DFT results

crystal  system  functional  rise of the MoBr (at 16.59 fs) [Å]  rise of the MoBr (at 34.85 fs) [Å]  rise of the MoBr (at 54.97 fs) [Å]  rise of the MoBr (at 77.32 fs) [Å]  rise of the MoBr (at 101.84 fs) [Å]  rise of the MoBr (at 132.19 fs) [Å]
initially bare Mo(110), then modified (added Br: 1.2 per nm²)  recoil ejection of MoBr from the surface, kick along the outward normal to the group MoBr as a whole with ligands that it shared with its neighbours, which has 10 Mo-Mo and 2 Br-Mo bonds to the surface and whose Mo lies 2.09 Å below the highest atom, 0.84 nm² cell at 0 K, one trajectory after a recoil of 9.467 eV  r2SCAN molecular dynamics  0.520  1.05  1.56  2.06  2.54  3.03